DFT results

r2SCAN on HSE06 geometries run on cubic yttrium oxide (Ia-3), yttrium-site vacancy, charge -2, spin 1/2, on the Y site with 6 O at a mean 2.28 Å, about C1 symmetry, nucleus: Y with 6 O at 2.11 to 2.41 Å, 2.41 Å from the atom with the most spin (remark: this charge is never the stable one; the isotropic part lacks core polarization) finished: isotropic ⁸⁹Y hyperfine coupling a = 5.44 MHz, axial ⁸⁹Y hyperfine coupling b (A∥ = a + 2b) = -0.90 MHz
PBEsol on HSE06 geometries run on α-quartz silica, yttrium substitutional on silicon, charge 0, spin 1/2, about C1 symmetry, nucleus: Y with 6 O at 2.02 to 2.88 Å, part of the defect, 2.59 Å from the atom with the most spin (remark: the isotropic part lacks core polarization) finished: isotropic ⁸⁹Y hyperfine coupling a = 4.09 MHz, axial ⁸⁹Y hyperfine coupling b (A∥ = a + 2b) = -0.01 MHz
HSE06 run on bixbyite indium oxide, yttrium substitutional on indium, charge +1, spin 1/2, on the In site with 6 O at a mean 2.19 Å, about C2 symmetry, nucleus: Y with 6 O at 2.19 to 2.30 Å, part of the defect, 3.69 Å from the atom with the most spin (remark: the isotropic part lacks core polarization) finished: isotropic ⁸⁹Y hyperfine coupling a = 0.06 MHz, axial ⁸⁹Y hyperfine coupling b (A∥ = a + 2b) = 0.06 MHz
PBEsol on HSE06 geometries run on diamond cubic silicon (Fd-3m), yttrium interstitial, charge 0, spin 3/2, about Td symmetry, nucleus: Y with 10 Si at 2.56 to 2.84 Å, part of the defect and with the most spin (remark: hardly checked against measurements for such a metal; the ground state is unsure; probably depends on the cell's size; the orbital term is left out, and may be large; the isotropic part lacks core polarization) finished: isotropic ⁸⁹Y hyperfine coupling a = 0.30 MHz, axial ⁸⁹Y hyperfine coupling b (A∥ = a + 2b) = 0.00 MHz
DD-PBE0 on HSE06 geometries run on monoclinic HfO2 (P21/c), Y on Hf's site, charge +1, spin 1, about C1 symmetry, nucleus: Y with 7 O at 2.17 to 2.36 Å, part of the defect, 2.36 Å from the atom with the most spin (remark: a lower, rearranged state exists; the isotropic part lacks core polarization) finished: isotropic ⁸⁹Y hyperfine coupling a = -0.65 MHz, axial ⁸⁹Y hyperfine coupling b (A∥ = a + 2b) = -0.84 MHz
DD-PBE0 on HSE06 geometries run on beta-silicon nitride, yttrium substitutional on silicon, charge -2, spin 1/2, about Cs symmetry, nucleus: Y with 5 N at 2.11 to 2.75 Å, part of the defect and with the most spin (remark: hardly checked against measurements for such a metal; this charge is never the stable one; the orbital term is left out, and may be large; the isotropic part lacks core polarization) finished: isotropic ⁸⁹Y hyperfine coupling a = -19.0 MHz, axial ⁸⁹Y hyperfine coupling b (A∥ = a + 2b) = -6.47 MHz